First-principles data

## LaRhGa₃ (I4mm, No. 107)
PBEsol results
bulk modulus K: 95 GPa

## Zr4BiAs3Se4 (Cm)
PET-OMAD-S (machine-learned potential) results
bulk modulus K: 83 GPa

## CsWBr₆ (R3̄m, No. 166), +4.5% biaxial strain parallel to (0001), zero out-of-plane strain
r2SCAN results
N(E) within ~0.2 eV of EF: 1.472 states/eV per atom
E(ε) − E(0): 8.356 meV per atom
average in-plane stress (σxx + σyy)/2 (tensile > 0): 0.631 GPa

## Mg3Cu3In (R-3m)
r2SCAN results
theoretical Eg: 0.00 eV

## BaMgAg (P4/nmm)
PBEsol results
N(E) within ~0.4 eV of EF: 0.780 states/eV per atom
Γ-point frequency of the computational cell's topmost phonon branch: 215.0 cm⁻¹

## Li₂GeMoN₄ (I4̄, No. 82), +2% biaxial strain parallel to (001), zero out-of-plane strain
PBEsol results
lowest optical phonon frequency at Γ (imaginary shown as negative): 233.3 cm⁻¹

## InAl5P4Sb2 (P3m1)
SCAN results
N(E) within ~0.4 eV of EF: 0.089 states/eV per atom

## NbWSSe₃ (P3m1, No. 156)
optPBE-vdW results
bulk modulus K: 43 GPa